Computed values

Task: estimate the harmonic transition-state theory on optB88-vdW//rev-vdW-DF2 result for the reaction RuOF3* → RuOF2* + F* on Ru(0001) (remark: the same calculation in rev-vdW-DF2 missed its lab check on barriers).
Answer: log10 of the forward rate constant in s⁻¹ at 200 °C 8.7, log10 of the forward rate constant in s⁻¹ at 300 °C 9.4, log10 of the forward rate constant in s⁻¹ at 400 °C 9.8 and log10 of the reverse reaction rate per site in s⁻¹ at unit coverages and 300 °C 7.2

Q: What does harmonic transition-state theory on r2SCAN+rVV10//rev-vdW-DF2 give for AlO* + * → Al* + O* on Mo(110), with * a surface site (remark: the same calculation in rev-vdW-DF2 missed its lab check on barriers; the saddle has no imaginary mode on a rigid slab)?
A: The log10 of the forward rate constant in s⁻¹ at 200 °C is 10.3, the log10 of the forward rate constant in s⁻¹ at 300 °C is 10.7, the log10 of the forward rate constant in s⁻¹ at 400 °C is 11.0 and the log10 of the reverse reaction rate per site in s⁻¹ at unit coverages and 300 °C is 7.9.